Computed values

Compound & System & Functional & Remark & Result \\
\hline
N dangling bond bonded to two Al and one Ga, close to the interface of Si$_{3}$N$_{4}$ on polar Al$_{0.25}$Ga$_{0.75}$N faces & 0.8 Å into the Al0.25Ga0.75N from interface 2, the N face, (000-1), of Al0.25Ga0.75N against Si3N4, total charge 0, reaction: N-H + H′2 → N-H′ + HH′ & r2SCAN+rVV10 & one path at one site in one model; an end point may not be fully relaxed; the path dips below its end; not checked against measurements & reaction energy (final less initial state) 0.00 eV \\
3C-gallium(III) phosphide & N incorporated on the P sublattice paired with a P vacancy defect, in its lowest form at each charge & r²SCAN & not checked against measurements & lowest principal value of the elastic dipole (positive if it expands the crystal) (charge -1, Fermi level at the valence band top) -28.0 eV; middle principal value of the elastic dipole (positive if it expands the crystal) (charge -1, Fermi level at the valence band top) -26.7 eV; highest principal value of the elastic dipole (positive if it expands the crystal) (charge -1, Fermi level at the valence band top) -11.4 eV \\
t-HfO$_{2}$:La (P42/nmc) with 6.25% La on the cation sublattice and 1.56% charge-compensating V_O on the O sublattice & clamped to the polar phase's (111) plane at -2% biaxial strain, in its own lowest orientation, one quasi-random Hf30La2O63 cell & r²SCAN & not checked against measurements; the tetragonal cell is distorted, and is tetragonal only on average & mean optical permittivity 4.69 \\
single-atom Fe on a suspended graphene monolayer with a 21.8° misorientation tilt grain boundary built from pentagons and heptagons & - & rev-vdW-DF2 on r2SCAN+rVV10 geometries & not checked against measurements & barrier to pass through the sheet from where it lands 3.77 eV \\
the reaction Ti(CH3)2* → Ti(CH2)(CH3)* + H* on N/Ti-terminated TiN(100) & - & RPBE//rev-vdW-DF2 & the barrier may be too low, as DFT didn't follow the whole path; the top lies below the separated reactants or products & activation barrier from the adsorbed reactant 0.71 eV \\
MoCl adsorbed on Mo(321) precovered with 16.2 Si per nm² & 1.11 nm² cell & RPBE//rev-vdW-DF2 & the same calculation in rev-vdW-DF2 missed its lab check on clean surfaces; an adsorbed state may be short-lived & change in adsorption energy from the clean surface (positive if weaker) 0.28 eV \\
gas-phase dissociative electron attachment e⁻ + SiEt(NMe2)2 → SiEt(NMe2) + NMe2⁻ & - & ωB97M-V//ωB97X-D3(BJ) & not checked against measurements & thermochemical threshold energy at 0 K 1.67 eV \\
hydrogenated amorphous silicon nitride (SiN:H) with 20% H (modelled as Si44N62H26) & reaction Si-H + H2S → Si-SH + H2 of one molecule with one Si-H bond, at one 1.48 Å bond picked for a low transition state, with the attacked Si bonded to 1 H and 3 N, and the leaving H to 1 Si, in the product & r2SCAN+rVV10 & the glass is a bond-switching model; other bonds change too & distance from the attacked Si to the molecule's S 2.17 Å \\